DFT results

Rh₅IrS₈ in I4̄m2, neutral carbon interstitial (Cᵢ), 28-atom supercell, referenced to the pure elements | AM05 (remark: doubtful: it includes the strain energy of another functional's geometry) | formation energy 2.45 eV
CmCl3 in P63/m, (0001) surface, 4.1 Å film | DFT-HSE06 | ionization potential 8.74 eV
Cu₃BaO₄ in Cmmm | WC (remark: doubtful) | largest spin moment on one atom 0.023 μB
Si₂CN₄ in Pc, germanium-on-nitrogen substitution (Ge_N) (3-fold site), site fraction 1/16 | DFT-r2SCAN | net spin moment of the cell 0.999 μB | largest spin moment on one atom 0.370 μB
CuTaGe(001) surface in Pnma, slab thickness = 14.7 Å | DFT-r2SCAN | surface energy 2.05 J/m2
NbCa₂N₃ in Cmc2₁, neutral hydrogen interstitial (Hᵢ), 36-atom supercell | r²SCAN+rVV10 | net spin moment of the cell 1 μB | largest spin moment on one atom 0.176 μB
YMnC2 in P63/mmc, neutral C vacancy, 32-atom cell | HISS (remark: doubtful) | net spin moment of the cell 26.86 μB
ZnHgS₂ in I4̄2d | DFT-PBEsol (remark: doubtful) | mean electronic relative permittivity 8.655 | long-wavelength refractive index (mean over directions) 2.942
Hf2Zr4CoIn2 in Amm2 | PET-OMat-S (machine-learned potential) | volume 21.3 Å³/atom
Cr₂CaSrO₈(100) surface in I4̄m2, slab thickness = 3.7 Å | HSEsol | calculated smallest direct gap 4.637 eV
Ga₃Cu₃Rh(0001) surface in P6₃/m, slab thickness = 10.3 Å | AM05 | work function 4.50 eV
W2Cr in Cmcm, (001) surface, 6.5 Å film | MS-PBEl | work function 4.80 eV
Pt4S5Te3 in Pm, sheet, 1 layer | r²SCAN+D3(BJ) | mean distance to the nearest neighbour 2.460 Å | height between the outermost atoms 8.426 Å | lattice constant a 3.699 Å | lattice constant b 6.394 Å
AlIn₂P₃ in Pm, neutral phosphorus self-interstitial (Pᵢ), 24-atom supercell | DD-RSH-CAM | calculated gap between filled and empty levels 0.000 eV
CoFCl in P21/m, sheet, 1 layer | PBEsol+DMFT | largest lasting moment of a d shell in the paramagnet 2.910 μB | largest instantaneous moment of a d shell 2.925 μB
Ni₂SeS₃, 2D sheet | DFT-r2SCAN | electron affinity 5.25 eV
Bi₈Mg₄Eu₃Sr in Amm2 | DFT-r2SCAN | magnetic moment 1.30 μB/atom
Co₂FeB, thin film exposing the (010) face, film thickness ~10 Å | DFT-r2SCAN | work function 4.00 eV
Nb5Ru6Pt in Immm, (001) surface, 6.3 Å film | DFT-r2SCAN | work function 4.71 eV
Pd₂YSi(100) surface in Pnma, slab thickness = 10.9 Å | DFT-r2SCAN | mean distance to the nearest neighbour 2.569 Å | distance between the film's outermost nuclei 9.543 Å | shortest distance between two atoms 2.420 Å
geikielite (MgTiO3) in R-3, Ir substituting for Mg, 1 in 8 | DD-r²SCANH | calculated widest gap near the Fermi level 2.488 eV | calculated gap between filled and empty levels 0.000 eV | net spin moment of the cell 1 μB | largest spin moment on one atom 0.256 μB [observed: undoped MgTiO3 (geikielite, R-3): band gap 3.7 eV]
MgCd4Zn3O8 in P3m1, neutral O interstitial, 48-atom cell | DFT-r2SCAN | largest shift of a host atom 0.966 Å
RuSnSr₂O₆ in C2/m | DFT-r2SCAN | mean distance from Sn to its 6 nearest neighbours 2.054 Å | mean distance from Ru to its 6 nearest neighbours 2.006 Å
MoZrN₂ in R3̄, hafnium-on-zirconium substitution (Hf_Zr) (site 2 of 2), site fraction 1/12 | optB88-vdW | density of states within about 0.4 eV of the Fermi level 0.326 states/eV per atom